monoclinic ZrO2 (P21/c), Ni on Zr's site, charge -1, spin 1/2, about C1 symmetry, nucleus: Ni with 6 O at 1.86 to 2.19 Å, part of the defect and with the most spin by HSE06 (remark: transition-metal guests' couplings missed their lab check; much of the isotropic part may be the PAW potential's error; the orbital term is left out, and may be large) → ⁶¹Ni A-tensor principal value (smallest in magnitude) 84.5 MHz, intermediate-magnitude principal value of the ⁶¹Ni hyperfine tensor -95.7 MHz, principal component of A(⁶¹Ni) with the largest absolute value 118 MHz, core-electron contribution to the isotropic hyperfine constant A_iso of nickel-61 103 MHz
c-boron nitride, Ni replacing B, charge -1, spin 1, about Cs symmetry, nucleus: Ni with 4 N at 1.81 to 1.82 Å, part of the defect and with the most spin by HSE06 (remark: transition-metal guests' couplings missed their lab check; much of the isotropic part may be the PAW potential's error; the orbital term is left out, and may be large) → ⁶¹Ni A-tensor principal value (smallest in magnitude) 14.1 MHz, intermediate-magnitude principal value of the ⁶¹Ni hyperfine tensor 28.8 MHz, principal component of A(⁶¹Ni) with the largest absolute value 82.8 MHz, core-electron contribution to the isotropic hyperfine constant A_iso of nickel-61 68.4 MHz